Calculated properties

* amorphous Ga-Zn-O with Ga:Zn = 2:1, Ga atom (bonded to 4 O at 1.81 to 1.87 Å) (the highest in coupling of 3 such), defect-free, quenched sample 5: LAK on r2SCAN geometries (remark: such values missed their lab check; a learned potential made the glass) ⁷¹Ga quadrupole coupling C_Q (eQV_zz/h) 16.6 MHz
* amorphous In-Ga-Zn oxide (In:Ga:Zn = 3:1:1), O atom (bonded to 2 In and 1 Zn; 2.71 Å from the defect) at an O vacancy holding one H (charge -1; as H on metal; the missing O was bonded to 2 In and 2 Zn; nearest metals Zn at 1.9 Å, In at 2.2 Å, In at 2.3 Å, Zn at 2.3 Å and Zn at 3.0 Å): LAK on r2SCAN geometries (remark: such values missed their lab check; a learned potential made the glass; it may ionize in a larger cell; metals trap two of the electrons, and in HSE06 such forms are almost never as stable as charge +1) ¹⁷O quadrupole coupling C_Q (eQV_zz/h) -2.74 MHz
* vapor-phase ligand metathesis of InF₃ with SiCl(CH₃)₃ giving InClF₂ and SiF(CH₃)₃: ωB97X-D3(BJ) interatomic distance R(In-Cl) of the newly created bond in the first product 2.27 angstrom, MBO of the newly formed In–Cl bond in product 1 1.09, Hirshfeld atomic charge of indium in product 1 0.87 e, r_Si–F (new bond in product 2) 1.62 angstrom, Si-F Mayer BO (bond formed, product 2) 1.07, Hirshfeld (stockholder) charge on the second product's Si atom 0.45 e
* reaction Co(Me-amd)2* + H* → Co(Me-amd)* + HMe-amd* on Co/Si-terminated CoSi2(110), HMe-amd: N,N'-dimethylacetamidine, Me-amd: N,N'-dimethylacetamidinate: optB88-vdW//rev-vdW-DF2 (remark: this method puts whole depositions too far uphill) energy change of the surface reaction, each species adsorbed on its own -2.19 eV
* wet-etch step in which liquid water breaks the Si-H bond of the silicon model cluster SiH(SiH$_{3}$)F-H, 3 further explicit waters, in pure water, associative path: ωB97M-V/SMD//B3LYP-D4 (remark: this method missed its lab check; in ωB97M-V/SMD it lies below a neighboring minimum, so is no barrier from that side) free energy of TS1 with respect to the isolated reactants at 25 °C (Si–O formation with 2 H transfers) 65.4 kJ mol⁻¹
* short-circuited TiN(111)/Hf$_{0.5}$Zr$_{0.5}$O$_{2}$(001)/TiN(111) capacitor with a polar Pca2_1 film and N-terminated electrodes, 8 cation planes thick, ordered alloy, rock-salt TiN strained to fit the film, abrupt single-domain model, polarization counted from cubic fluorite, with 1 O removed for each outermost cation at its top interface, polarized toward the top interface: LDA on r2SCAN+rVV10 geometries (remark: the same calculation in HSE06 missed its lab check; an electrode reconstructed) electron Schottky barrier height with polarization pointing away from the interface 1.22 eV, Φ$_{n}$ (P pointing toward the interface) 0.47 eV, hole Schottky barrier height with polarization pointing away from the interface 2.72 eV, φ$_{Bp}$ at the interface where P points from the film into the electrode 3.48 eV
* solid Dy(C5Me5)2(C5HMe4) (C5HMe4 has SMILES Cc1c(C)c(C)[cH-]c1C), molecular crystal, space group P-1, 4 formula units per primitive cell: PBE0-D4//rev-vdW-DF2 (remark: the same calculation in rev-vdW-DF2 missed its lab check on differences between like compounds) static energy of sublimation ΔE$_{sub}$, phonons and molecular vibrations excluded 129.0 kJ mol⁻¹, heat of sublimation at 298 K (approximated as static energy − 2RT) 124.0 kJ mol⁻¹, D4 vdW part of the vibrationless sublimation energy 152.0 kJ mol⁻¹
* 4H-SiC, boron-beryllium pair (B$_\text{C}$–Be$_\text{Si}$), in its lowest form at each charge: HSE06 (remark: the pair may not be bound; a charge isn't stable at this strain; not checked against measurements) strain-induced shift in formation energy under -2% in-plane biaxial strain on (001), q = -3, E$_{F}$ = E$_{VBM}$ -6 meV
* α-Al$_{2}$O$_{3}$ (R$\bar{3}$c, no. 167), lanthanum-oxygen pair (La$_\text{Al}$–O$_\text{i}$), in its lowest form at each charge: HSE06 (remark: not checked against measurements) lowest principal elastic dipole moment at charge 0 (positive sign: defect expands the lattice) 28.3 eV, middle principal value of the elastic dipole tensor P$_{ij}$ at q = 0 (positive = expands the crystal) 45.9 eV, highest principal component of the elastic dipole tensor, P$_{max}$ (charge state 0, positive for expansion of the host) 55.7 eV
* gaseous BH(OiPr), name: hydrido(isopropoxo)boron: binary-encounter-Bethe (BEB) theory on G0W0 levels//ωB97X-D3(BJ) (remark: this method missed its lab check) peak total electron-impact ionisation cross-section 12.5 Å²
* near-interface O vacancy in a-SiO$_{2}$/β-Ga$_{2}$O$_{3}$(010), 0.4 Å into the amorphous SiO2 from interface 1, at a site bonded to 2 Ga + 1 Si: HSE06 (remark: one site in one model; not converged with the cell's size; this method missed its lab check) thermodynamic transition level ε(+2/0) relative to the β-Ga$_{2}$O$_{3}$ VBM 3.10 eV, transition level below conduction band of β-Ga2O3 (+2/0) 1.10 eV, trap energy E$_{T}$ − E$_{V}$ for the +2/0 transition, with respect to the a-SiO$_{2}$ valence band 3.62 eV, E$_{CBM}$(a-SiO$_{2}$) − ε(+2/0) 3.85 eV
* a free-standing (101) film of 8 cation layers cut from polar orthorhombic (Pca21) Hf0.5Zr0.5O2, polar axis c, Hf and Zr in alternate planes, with 1 × (O replaced by 2 Cl) on each face per 37 Å² cell: r2SCAN+rVV10 (remark: not checked against measurements; it may have no barrier to the lower form; only metastable) cation layer 7–8 spacing (numbering from the +P face) 1.671 angstrom
* WS$_{2}$, tungsten recoil atom, 2H polytype, bonded to 6 S, 150-atom cell at 0 K, at r2SCAN+rVV10's lattice, kicked along [-1 0.73 0.27 -0.02], 55° from pointing at a bonded neighbour, on a line that passes 0.8 Å from the W atom 3.1 Å ahead: r2SCAN molecular dynamics (remark: not checked against measurements; from the kinematics of one head-on collision with a free atom) lowest Xe ion impact energy that can deliver the threshold recoil for any residual damage 50.5 eV, electron beam energy threshold for any lasting displacement damage 1600 keV
* amorphous indium gallium zinc oxide with an atomic ratio of In:Ga:Zn = 3:2:1, Ga atom (bonded to 4 O; 3.27 Å from the defect) at an O vacancy with one H 2.8 Å away (charge -1; as H on metal; the missing O was bonded to 4 In; the metals nearest to the vacant site are In at 1.7 Å, In at 2.0 Å, In at 2.2 Å, In at 2.4 Å and Ga at 3.4 Å): r2SCAN (remark: such values missed their lab check; a learned potential made the glass; it may ionize in a larger cell; metals trap two of the electrons, and in HSE06 such forms are almost never as stable as charge +1) ⁷¹Ga quadrupole coupling C_Q (eQV_zz/h) 11.7 MHz, electric field gradient asymmetry parameter 0.81
* atomic Si adsorbed on Si-terminated Mo3Si(110) precovered with 4.4 Cl per nm², 1.35 nm² cell: RPBE//rev-vdW-DF2 (remark: the same calculation in rev-vdW-DF2 missed its lab check on clean surfaces) formation energy referenced to gas-phase SiH$_{4}$ and H$_{2}$ -0.18 eV, change in adsorption energy relative to the clean surface (positive = weaker binding) 0.11 eV
* O vacancy with added F near the amorphous La$_{2}$O$_{3}$/amorphous SiO$_{2}$ interface, 0.3 Å into the amorphous SiO2 from interface 1: HSE06 (remark: one site in one model; not checked against measurements) F binding energy relative to interstitial F 4.8 Å into a-SiO$_{2}$, positive if bound, E$_{F}$ at the VBM of a-La$_{2}$O$_{3}$ 3.41 eV, binding energy relative to interstitial F 4.8 Å into amorphous SiO$_{2}$, bound positive, midgap Fermi level of amorphous La$_{2}$O$_{3}$ 3.41 eV
* subsurface P interstitial in Ti$_{5}$Si$_{3}$(0001) (Si/Ti termination), 2.1 P atoms/nm², most stable site up to 2.15 Å deep: BEEF-vdW on rescaled rev-vdW-DF2 geometries (remark: the same calculation in rev-vdW-DF2 missed its lab check on pure metals) absorption energy of P relative to PH$_{3}$(g) − 3/2 H$_{2}$(g) (negative = exothermic) -2.32 eV, energy relative to the P adatom -0.42 eV
* clean (110) surface of GaAs, C atom (bonded to 3 H and N; one of 6 alike) of intact adsorbed HfCp(NMe2)3, coverage 0.74 per nm²: PBEsol ΔSCF on r2SCAN+rVV10 geometries (remark: not checked against measurements) XPS C 1s chemical shift referenced to C bonded to 3 H and one N in gaseous tris(dimethylamido)cyclopentadienylhafnium -0.53 eV
* clean bixbyite In$_{2}$O$_{3}$(111) surface, Cl atom (bonded to Hf; one of 3 alike) of intact adsorbed HfCl4, coverage 0.56 per nm²: r2SCAN+rVV10 (remark: partly dissociated, with a bond stretched by over 18%; at best metastable, as a reacted form is lower) interatomic distance between bonded Cl and Hf atoms 2.34 angstrom, height above the topmost non-hydrogen atom of the adsorbate-free surface 2.8 angstrom
* gas-phase dissociative electron attachment e⁻ + InMe2(OAc) → InMe(OAc)⁻ + CH3: CCSD(T)//ωB97X-D3(BJ) (remark: not checked against measurements) thermochemical threshold E$_{th}$(0 K) 0.97 eV
* rhombohedral LaAlO3 (R-3c), N on O's site next to a vacancy of O, charge +3, C1 symmetry, local vibrational mode: the only one found about its light atoms, mainly a stretch of Al-N: HSE06 at r2SCAN's lattice (remark: its lab check passed, but had no case like this; may lie within the host's longitudinal optical band) ω$_{harm}$ 801 cm⁻¹
* wurtzite GaN (P63mc), Li on Ga's site next to interstitial Li, charge +1, spin 1, about Cs symmetry, nucleus: Ga with 4 N at 1.92 to 1.94 Å, 1.94 Å from the atom with the most spin, mean of 2 alike: PBEsol on HSE06 geometries nuclear quadrupole coupling constant (NQCC) of gallium-69 9.58 MHz, ∫(ρ↑ − ρ↓) dV over the atom's Voronoi cell -0.002 electrons
* the reaction Al(CH3)3F* → Al(CH3)2F* + CH3* on Al-terminated D023-ZrAl3(110): optB88-vdW//rev-vdW-DF2 (remark: this method puts whole depositions too far uphill) energy change of the surface reaction, each species adsorbed on its own -0.41 eV
* thermal ALD of RuAl on Al/Ru-terminated RuAl(110) from Ru(EtCp)2, then Al(CH3CH(CH2)CH3)3, doses: 10 Pa for 2 s then 100 Pa for 10 s, with 5 s purges: a mean-field microkinetic model on RPBE//rev-vdW-DF2 (worse than guessing on published processes) (remark: this model missed its lab check; the model has no sink for the precursor's carbon, so any that stays limits growth; no growth of RuAl; that may be false, as this functional puts deposition too far uphill) net number of Al atoms deposited per unit area per cycle at 100 °C 0.00 atoms/nm², net number of Ru atoms deposited per unit area per cycle at 100 °C 0.00 atoms/nm²
* TiB$_{2}$ (P6/mmm, no. 191), vanadium impurity atoms dissolved, rich limits set by the pure elements or spontaneous vacancies, ignoring other compounds: optB86b-vdW on r2SCAN geometries (remark: the same calculation in r2SCAN missed its lab check; may not be converged with the cell's size; this route is in doubt) equilibrium activation energy for diffusion by the Ti vacancy mechanism, relative to its most stable site (Ti-rich limit) 11.12 eV, Q (V_Ti mechanism, equilibrium, B-rich, from the most stable site) 7.83 eV
* diffusion of the pair of substitutional Mg and a vacancy on Al sites along the (211) twin boundary in θ-CuAl2: RPBE (remark: not checked against measurements; a lower path may exist) E$_{m}$ along [01$\bar{1}$] 1.00 eV, migration barrier in the plane, perpendicular to [01$\bar{1}$] 1.00 eV, minimum migration barrier over directions, relative to the bulk value 0.05 eV, migration barrier in the easiest direction minus the bulk's, plus the segregation energy -0.38 eV
* sixfold-coordinated site on the α-AlF$_{3}$ (01$\bar{1}$2) surface, reaction Al(acac)2* + F* + Sn(acac)2(g) → Al(acac)3* + SnF(acac)(g) at a top Al atom (originally bonded to 6 F), 1.92 nm² cell: r2SCAN+rVV10 (remark: not checked against measurements; a state may be metastable; crowded by its periodic images) energy of reaction for ligand uptake 0.64 eV
* OH-terminated m-HfO$_{2}$(001) (7.6 bridging OH nm⁻²), C atom (in C3H8HfN; bonded to 3 H and N) of the adsorbed product of the step O-H* + (O)2Hf(NEtMe)2* → (O)3Hf(NEtMe)* + HNEtMe (earlier: Hf(NEtMe)4 binds at O-H and loses NEtMe as HNEtMe, then the grafted group loses NEtMe as HNEtMe to another O-H), coverage 0.95 per nm²: PBEsol ΔSCF on r2SCAN+rVV10 geometries (remark: not checked against measurements; the product may have lower forms) carbon 1s core-electron binding-energy shift relative to C bonded to 3 H and N in gaseous Hf(NEtMe)4, averaged over 4 such atoms 0.07 eV
* monoclinic Ga$_{2}$O$_{3}$, beryllium-lithium pair (Be$_\text{Ga}$–Li$_\text{i}$), charge +1, spin 1/2, on the Ga site with 4 O at a mean 1.84 Å, about Cs symmetry, nucleus: Ga with 4 O at 1.82 to 1.89 Å, 4.25 Å from the atom with the most spin, mean of 2 alike: DD-PBE0 on HSE06 geometries nuclear quadrupole coupling constant (NQCC) of gallium-69 20.8 MHz, ∫(ρ↑ − ρ↓) dV over the atom's Voronoi cell 0.001 electrons
* α-cristobalite SiO$_{2}$(101) surface with 4.9 single silanol groups per nm², band of the O-H stretch of hydrogen-bonded OH bonded to Hf and Si (one mode per cell) at the reacting site before the step O-HfBr3* + NH3 → O-HfBr2(NH2)* + HBr (earlier: HfBr4 binds at O-H and loses Br as HBr), 1.6 nm² cell: HSE06-D3(BJ) (remark: not checked against measurements) absolute IR intensity A per cell (E-field perpendicular to the surface) 0.0 km/mol
* first intermediate on the H$_{3}$O⁺-assisted HF route for aqueous cleavage of the Si–Ge bond of Si(OH)$_{3}$–GeH$_{3}$ (cluster model of SiGe), 3 further explicit waters, etchant at 1 mol/L, its parts already together, associative path; at this point: adduct: ωB97M-V/SMD//B3LYP-D4 WBI(Si–Ge_leaving) 0.86, IAO charge on the central Si atom 1.59 e, IAO charge on the leaving Ge 0.11 e, Wiberg bond index of the newly formed Si–F bond 0.48
* reaction Ru(Me-amd)2(CO)2* → Ru(Me-amd)2(CO)* + CO* on Ru(10-15) precovered with 5.9 O per nm², 1.69 nm² cell, Me-amd: N,N'-dimethylacetamidinate: r2SCAN+rVV10//rev-vdW-DF2 (remark: the same calculation in rev-vdW-DF2 missed its lab check on clean surfaces' barriers; the layer rearranges into a higher form than its reference, and a lower one may exist; the search may have missed a lower arrangement of the layer; only an estimate, as no saddle converged) barrier height from the adsorbed reactant to the transition state 0.88 eV, E$_{TS}$ − E(gas-phase reactant) -3.81 eV